Q: What does rev-vdW-DF2 give for Ir(acac)3 on the B-covered Ir(111) surface (B coverage 23.0 nm⁻²) (1.61 nm² cell, acac: acetylacetonate) (remark: the layer has a lower arrangement that the search missed; the search may have missed a lower arrangement of the layer)?
A: The shortest bond from adsorbate C to surface B is 1.70 Å, the longest C-C bond length within the adsorbate is 1.50 Å, the longest Ir-O bond length within the adsorbate is 2.03 Å and the longest C-O bond length within the adsorbate is 1.29 Å.